First-principles data

Formula; Case; Theory; Remark; Initial-state O 1s core-level shift (CLS) from the mean O binding energy in the defect-free film [eV]; Initial-state ΔBE(O 1s) vs. the same atom without the defect [eV]
low-density a-InGaZnO4 (ρ = 4.75 g/cm³); "O atom (bonded to 1 Ga and 2 Zn; 3.02 Å from the defect) at an O vacancy holding one H (charge -1; as H on metal; the missing O was bonded to 2 In and 1 Zn; nearest metals Zn at 1.8 Å, In at 2.3 Å, In at 2.3 Å, Ga at 3.2 Å and Ga at 3.7 Å)"; r²SCAN; "not checked against measurements; a learned potential made the glass; metals trap two of the electrons, and in HSE06 such forms are almost never as stable as charge +1; without the cell's charged background, about 0.2 eV higher per unit of positive charge; with the core hole its sign may differ"; -0.15; -0.04